DFT results

| Formula | Case | Theory | Remark | Transmission coefficient κ (Eckart tunneling, highest TS, 100 °C) | Transmission coefficient κ (Eckart tunneling, highest TS, 200 °C) | Transmission coefficient κ (Eckart tunneling, highest TS, 300 °C) | Transmission coefficient κ (Eckart tunneling, highest TS, 400 °C) |
|---|---|---|---|---|---|---|---|
| gas-phase conversion of SiHCl₂OH to SiCl₂(OH)₂ via protonolysis by H₂O with release of H₂ | - | ωB97M-V//ωB97X-D3(BJ) | - | 4.2 | 2.2 | 1.7 | 1.4 |
| the gas-phase protolysis GeClI3 + HI → GeI4 + HCl | - | ωB97M-V//ωB97X-D3(BJ) | - | 1.1 | 1.1 | 1.1 | 1 |
| the gas-phase protolysis Mo(N(CH3)2)4 + CH3CH(CH3)OH → Mo(CH3CH(CH3)O)(N(CH3)2)3 + HN(CH3)2 | - | ωB97M-V//ωB97X-D3(BJ) | - | 1.6 | 1.3 | 1.2 | 1.2 |
| the gas-phase silylation NbI5 + SiH2Cl2 → Nb(SiHCl2)I4 + HI | - | ωB97M-V//ωB97X-D3(BJ) | - | 1 | 1 | 1 | 1 |
| gas-phase ligand exchange Rh(hfac)(CO)2 + Si2H6 → RhH(CO)2 + CF3C(O)CHC(CF3)OSiH2SiH3 | hfac: hexafluoroacetylacetonate | ωB97M-V//ωB97X-D3(BJ) | - | 1 | 1 | 1 | 1 |
| gas-phase silylation NiCp(NO) + SiH4 → Ni(SiH3)(NO) + CpH | - | ωB97M-V//ωB97X-D3(BJ) | spin-contaminated | 1 | 1 | 1 | 1 |
| the gas-phase protolysis Al(CH3)2Cl + HBr → Al(CH3)BrCl + CH4 | - | ωB97M-V//ωB97X-D3(BJ) | - | 1.3 | 1.2 | 1.1 | 1.1 |
| insertion reaction GeCl₄ + GeH₂ → GeH₂ClGeCl₃ in the gas phase | - | ωB97M-V//ωB97X-D3(BJ) | - | 1 | 1 | 1 | 1 |
| the gas-phase abstraction Ni(Me-amd)2 + CH3 → Ni(CH3NC(CH3)NCH2)(Me-amd) + CH4 | Me-amd: N,N'-dimethylacetamidinate | ωB97M-V//ωB97X-D3(BJ) | - | 4.1 | 2.3 | 1.8 | 1.5 |
| the gas-phase ligand exchange Ni(tmeda)Cl2 + SiH(CH3)3 → NiH(tmeda)Cl + SiCl(CH3)3 | tmeda: tetramethylethylenediamine | ωB97M-V//ωB97X-D3(BJ) | - | 1 | 1 | 1 | 1 |
| gas-phase oxidative addition CuCp + CH3CH2I → Cu(C2H5)CpI | - | ωB97M-V//ωB97X-D3(BJ) | - | 1 | 1 | 1 | 1 |
| the gas-phase silylation Co(tmeda)Cl2 + SiHCl3 → Co(SiCl3)(tmeda)Cl + HCl | tmeda: tetramethylethylenediamine | ωB97M-V//ωB97X-D3(BJ) | - | 1 | 1 | 1 | 1 |
| the gas-phase oxidative addition Ru(chd)(CO)2 + HF → RuH(chd)F(CO)2 | chd: 1,3-cyclohexadiene | ωB97M-V//ωB97X-D3(BJ) | - | 2.4 | 1.7 | 1.4 | 1.3 |
| gas-phase protolysis MnCp2 + PH3 → Mn(PH2)Cp + CpH | - | ωB97M-V//ωB97X-D3(BJ) | - | 2.9 | 1.9 | 1.5 | 1.4 |
| gas-phase ligand-exchange reaction WCl₅ + GeH₄ → WHCl₄ + GeH₃Cl | - | ωB97M-V//ωB97X-D3(BJ) | - | 1 | 1 | 1 | 1 |
| gas-phase conversion of Si(OCH₃)₄ to Si(OCH₃)₃(SCH₃) via protonolysis by CH₃SH with release of CH₃OH | - | ωB97M-V//ωB97X-D3(BJ) | - | 1.1 | 1 | 1 | 1 |
| gas-phase ligand-exchange reaction SiH₂I₂ + In(CH₃)₃ → SiHI₂CH₃ + InH(CH₃)₂ | - | ωB97M-V//ωB97X-D3(BJ) | - | 1 | 1 | 1 | 1 |
| homogeneous gas reaction Pt(CH₃)₂(CO)₂ + NH₂ → Pt(CH₂)(CH₃)(CO)₂ + NH₃ (abstraction route) | - | ωB97M-V//ωB97X-D3(BJ) | - | 7.2 | 3.4 | 2.3 | 1.8 |
| the gas-phase ligand exchange SiH3OCH3 + AlH3 → SiH4 + AlH2(CH3O) | - | ωB97M-V//ωB97X-D3(BJ) | - | 1 | 1 | 1 | 1 |
| the gas-phase ligand exchange ReF6 + BH3 → ReHF5 + BH2F | - | ωB97M-V//ωB97X-D3(BJ) | - | 1 | 1 | 1 | 1 |
| gas-phase ligand exchange MoO2(acac)2 + BCl3 → MoO2(acac)Cl + BCl2OC(CH3)(CHC(CH3)(O)) | acac: acetylacetonate | ωB97M-V//ωB97X-D3(BJ) | - | 1 | 1 | 1 | 1 |
| gas-phase conversion of BCl(CH₃)₂ to BCl₂CH₃ via protonolysis by HCl with release of CH₄ | - | ωB97M-V//ωB97X-D3(BJ) | - | 2.2 | 1.6 | 1.4 | 1.2 |
| gas-phase conversion of Ta(OH)₃Br₂ to Ta(OH)₄Br via protonolysis by H₂O with release of HBr | - | ωB97M-V//ωB97X-D3(BJ) | - | 1 | 1 | 1 | 1 |
| the gas-phase abstraction Ti(CH3CH(CH3)O)4 + H → Ti(CH3CH(CH3)O)3(CH3C(CH3)O) + H2 | - | ωB97M-V//ωB97X-D3(BJ) | - | 1.6 | 1.3 | 1.2 | 1.2 |